Calculated properties

r2SCAN predicts that an In atom (bonded to 6 O; 2.76 Å from the defect) at interstitial H (charge +1; as a hydroxyl; nearest metals Ga at 2.4 Å, Ga at 2.5 Å, Ga at 2.6 Å, In at 2.8 Å and Zn at 2.8 Å) in a-InGaZnO (In:Ga:Zn = 2:3:1) (remark: not checked against measurements; a learned potential made the glass; without the cell's charged background, about 0.2 eV higher per unit of positive charge; with the core hole its sign may differ) has an In 1s binding energy shift without final-state effects, relative to the In average in the defect-free film of 0.06 eV and a ΔE$_B$(In 1s, initial state) with respect to the same site in the defect-free cell of 0.08 eV.
r2SCAN gives a single Cl-for-O substitution in a low-density model of amorphous InGaZnO$_4$ at 4.75 g/cm³ (mean over sites) (remark: a learned potential made the glass; not checked against measurements; the sites that gave a value needn't be typical) a Fermi level, counted upwards from the conduction band minimum, at which the ion takes two electrons and parts into a neutral O vacancy and a distant ion (charge +1) of 0.14 eV.